Task: estimate the ωB97M-V//ωB97X-D3(BJ) result for the product complex for the gas-phase ligand-exchange reaction ZrF4 + Al(CH3)2Cl → ZrClF3 + Al(CH3)2F (multiplicity = 1) (remark: not checked against measurements).
Answer: H_rel (298 K, separated reactants as zero) -140.4 kJ mol⁻¹

Task: estimate the ωB97M-V//ωB97X-D3(BJ) result for the reactant complex of the gas-phase protolysis Rh(acac)(cod) + CH3OH → Rh(CH3O)(cod) + Hacac (singlet; Hacac: acetylacetone (enol), acac: acetylacetonate, cod: 1,5-cyclooctadiene) (remark: not checked against measurements).
Answer: H_rel (298 K, separated reactants as zero) -28.7 kJ mol⁻¹

Q: What does PW6B95-D3(BJ)//ωB97X-D3(BJ) give for the reactant complex of the gas-phase reaction Al(CH3CH(CH3)O)(CH3)2 + SiF(OH)(OSiH3)2 → Al(OSiF(OSiH3)2)(CH3)2 + CH3CH(CH3)OH (singlet; second reactant: a molecular model of a silanol beside a fluoride; surface modeled: silica) (remark: not checked against measurements)?
A: The H_rel (298 K, separated reactants as zero) is -92.7 kJ mol⁻¹.

Task: estimate the PBE0-D3(BJ)//ωB97X-D3(BJ) result for an intermediate of the gas-phase ligand exchange NbBr5 + AlCl3 → NbBr4Cl + AlBrCl2 (singlet, with both the old and the new bonds) (remark: not checked against measurements).
Answer: H_rel (298 K, separated reactants as zero) -97.1 kJ mol⁻¹